First-principles data

With r²SCAN, we obtain for an O atom (bonded to 2 In, 1 Ga and 1 Zn; 3.44 Å from the defect) at interstitial H (charge +1; as a hydroxyl; nearest metals Ga at 2.3 Å, Zn at 2.6 Å, In at 2.8 Å, In at 2.9 Å and In at 3.0 Å) in amorphous InGaZnO4 (remark: not checked against measurements; a learned potential made the glass; includes a lasting rearrangement of the glass; without the cell's charged background, about 0.2 eV higher per unit of positive charge; with the core hole its sign may differ) an initial-state ΔBE(O 1s) vs. the O mean in the defect-free film of -0.47 eV and a change in the atom's initial-state O 1s binding energy on introducing the defect of -0.11 eV. Calculations on an O atom (bonded to 1 In, 1 Ga and 1 Zn; 3.25 Å from the defect) at interstitial H (charge +1; as a hydroxyl; nearest metals Ga at 2.5 Å, Zn at 2.7 Å, In at 2.8 Å, Ga at 3.4 Å and Ga at 3.4 Å) in amorphous mixed oxide of indium, gallium and zinc in the atomic proportions 1:3:2 with r²SCAN (remark: not checked against measurements; a learned potential made the glass; without the cell's charged background, about 0.2 eV higher per unit of positive charge; with the core hole its sign may differ) yield an initial-state ΔBE(O 1s) vs. the O mean in the defect-free film of 0.26 eV and a change in the atom's initial-state O 1s binding energy on introducing the defect of 0.01 eV. Calculations on an O atom (neighbours Zn at 2.01 Å (which has 4 O), In at 2.17 Å (5 O), In at 2.19 Å (5 O), In at 2.42 Å (5 O); 2.49 Å from the defect) at an O vacancy holding two H (charge 0; as two H on metals; the missing O was bonded to 2 In and 2 Zn; nearest metals Zn at 2.0 Å, In at 2.1 Å, In at 2.2 Å, Zn at 2.5 Å and Zn at 3.4 Å) in amorphous mixed oxide of indium, gallium and zinc in the atomic proportions 2:1:1 with r²SCAN (remark: not checked against measurements; a learned potential made the glass; with the core hole its sign may differ) yield an initial-state ΔBE(O 1s) vs. the O mean in the defect-free film of 0.10 eV and a change in the atom's initial-state O 1s binding energy on introducing the defect of -0.41 eV.